Simulation summary

optB88-vdW run on Mg3SeTe2 (I-4m2), substitutional manganese on the magnesium site (next to 2 Se and 2 Te), with 6.67% manganese finished: total magnetic moment per cell = 5 μB, largest single-site spin moment (m_max) = 4.414 μB
r²SCAN run on MgCdSSe (Pmm2), substitutional phosphorus on the selenium site, 1 out of 8 finished: total magnetic moment per cell = 1 μB, largest single-site spin moment (m_max) = 0.332 μB
GGA-PBEsol run on MnTiO3 (R3c), Fe substituting for Mn, 1 in 8 finished: total magnetic moment per cell = 1 μB, largest single-site spin moment (m_max) = 3.743 μB
GGA-PBE run on NaLiSiH6 (F-43m), neutral hydrogen monovacancy, 36-atom supercell finished: total magnetic moment per cell = 0.925 μB, largest single-site spin moment (m_max) = 0.100 μB
WC run on scandia (P-3m1), substitutional nitrogen on the oxygen site (6-fold site), with 11.1% nitrogen finished: total magnetic moment per cell = 1 μB, largest single-site spin moment (m_max) = 0.589 μB
PBE+D3(BJ) run on Mo4SSe7 (P3m1), substitutional antimony on the selenium site (site 4 of 7), 1 out of 21 (remark: doubtful) finished: total magnetic moment per cell = 0.478 μB, largest single-site spin moment (m_max) = 0.075 μB
HSEsol run on Ga3AlP3Sb (P3m1), substitutional zinc on the gallium site (site 1 of 3), 1 out of 12 (remark: doubtful) finished: total magnetic moment per cell = 0.000 μB, largest single-site spin moment (m_max) = 0.000 μB
r²SCAN run on Cu2WP2Cl2, Nb substituting for W in a sheet, 1 in 4 finished: total magnetic moment per cell = 1 μB, largest single-site spin moment (m_max) = 0.174 μB
GGA-PBEsol run on Pb5Se3Te2 (C2/m), neutral lead on the tellurium site, 30-atom supercell (remark: doubtful: the moment doesn't fit the electron count, so bands are partly filled on this k-mesh) finished: total magnetic moment per cell = 0.624 μB, largest single-site spin moment (m_max) = 0.088 μB
r²SCAN+rVV10 run on CsFeS2 (Imm2), neutral oxygen interstitial, 32-atom supercell finished: total magnetic moment per cell = 0.000 μB, largest single-site spin moment (m_max) = 3.264 μB
GGA-PBE run on aluminum oxide (R-3), neutral aluminum monovacancy (site 3 of 3), 40-atom supercell finished: total magnetic moment per cell = 2.999 μB, largest single-site spin moment (m_max) = 0.436 μB
GGA-PBEsol run on K2BrCl (P4/mmm), neutral K vacancy (next to 2 Br and 4 Cl), 32-atom cell (remark: doubtful: the moment doesn't fit the electron count, so bands are partly filled on this k-mesh) finished: total magnetic moment per cell = 0.621 μB, largest single-site spin moment (m_max) = 0.102 μB
GGA-PBE run on rutile GeO2 (P42/mnm), neutral Ge vacancy, under -2% of biaxial strain in the (001) plane, 24-atom cell (remark: doubtful: the moment doesn't fit the electron count, so bands are partly filled on this k-mesh) finished: total magnetic moment per cell = 3.775 μB, largest single-site spin moment (m_max) = 0.391 μB
r²SCAN run on Cd2Zn5O7 (R3m), neutral zinc monovacancy (site 2 of 5), 42-atom supercell (remark: doubtful) finished: total magnetic moment per cell = 1.998 μB
HSE run on K2TaNbO6 (P4/mmm), neutral hydrogen interstitial, 40-atom supercell (remark: doubtful) finished: total magnetic moment per cell = 0.500 μB, largest single-site spin moment (m_max) = 0.150 μB
HSE06@PBE run on Ga2Al2SnO8 (C2/m), substitutional phosphorus on the oxygen site (next to 2 Al and 1 Sn), with 6.25% phosphorus (remark: doubtful) finished: total magnetic moment per cell = 1 μB
GGA-PBE run on HfO2 (P-3m1), neutral Hf interstitial, 27-atom cell (remark: doubtful: the moment doesn't fit the electron count, so bands are partly filled on this k-mesh) finished: total magnetic moment per cell = 1.193 μB, largest single-site spin moment (m_max) = 0.093 μB
r²SCAN run on calcium plumbate (Pbam), neutral calcium monovacancy, 28-atom supercell finished: total magnetic moment per cell = 2 μB, largest single-site spin moment (m_max) = 0.567 μB
r²SCAN run on lead tin fluoride (C2221), substitutional antimony on the tin site, 1 out of 4 (remark: doubtful) finished: total magnetic moment per cell = 1 μB
GGA-PBE run on Y3LuO6 (R3), neutral fluorine interstitial, 30-atom supercell finished: total magnetic moment per cell = 0.993 μB, largest single-site spin moment (m_max) = 0.109 μB
HSE run on CdHg2S3 (P3m1), substitutional lithium on the cadmium site, 1 out of 4 (remark: doubtful) finished: total magnetic moment per cell = 0.498 μB, largest single-site spin moment (m_max) = 0.035 μB
r²SCAN run on GaAlN2 (R3m), substitutional tin on the gallium site (site 2 of 4), with 25% tin (remark: doubtful: the moment doesn't fit the electron count, so bands are partly filled on this k-mesh) finished: total magnetic moment per cell = 0.827 μB, largest single-site spin moment (m_max) = 0.194 μB
PBE+D3(BJ) run on W2S3Se (P3m1), substitutional antimony on the selenium site (site 1 of 2), 1 out of 6 (remark: doubtful: the moment doesn't fit the electron count, so bands are partly filled on this k-mesh) finished: total magnetic moment per cell = 0.757 μB, largest single-site spin moment (m_max) = 0.094 μB
GGA-PBE run on Al2SeS, Br substituting for Se in a sheet, 1 in 9 (remark: doubtful) finished: total magnetic moment per cell = 1 μB
GGA-PBEsol run on Ti2Pt2GeSi (R3m), neutral titanium on the platinum site (next to 3 Ge, 1 Si and 4 Ti), 24-atom supercell finished: total magnetic moment per cell = 3.999 μB, largest single-site spin moment (m_max) = 1.162 μB
GGA-PBE run on Ga2Al2PAs3 (P3m1), neutral arsenic monovacancy (next to 1 Al and 3 Ga), 32-atom supercell (remark: doubtful: the moment doesn't fit the electron count, so bands are partly filled on this k-mesh) finished: total magnetic moment per cell = 0.558 μB, largest single-site spin moment (m_max) = 0.052 μB
GGA-PBE run on RbKTiCl6 (F-43m), substitutional antimony on the titanium site, 1 out of 4 finished: total magnetic moment per cell = 0.992 μB, largest single-site spin moment (m_max) = 0.211 μB
LDA+U run on Li2CdMn3O8 (R-3m), Be substituting for Li, 1 in 4 finished: total magnetic moment per cell = 19 μB, largest single-site spin moment (m_max) = 3.229 μB
GGA-PBE run on WMoS2Te2 (P3m1), neutral molybdenum on the tellurium site (next to 3 Mo), 24-atom supercell finished: total magnetic moment per cell = 2 μB, largest single-site spin moment (m_max) = 1.948 μB
GGA-PBE run on chromium silicon telluride, neutral silicon on the chromium site in a sheet, 30-atom supercell (remark: doubtful: the moment doesn't fit the electron count, so bands are partly filled on this k-mesh) finished: total magnetic moment per cell = 14.45 μB, largest single-site spin moment (m_max) = 3.063 μB
DFT-LDA run on GeSi5N8 (Pm), substitutional indium on the silicon site (site 5 of 5), 1 out of 15 (remark: doubtful: the moment doesn't fit the electron count, so bands are partly filled on this k-mesh) finished: total magnetic moment per cell = 0.603 μB, largest single-site spin moment (m_max) = 0.196 μB
revPBE run on Cd2SSe (P3m1), neutral cadmium monovacancy (next to 1 S and 3 Se), 32-atom supercell (remark: doubtful) finished: total magnetic moment per cell = 0.146 μB, largest single-site spin moment (m_max) = 0.052 μB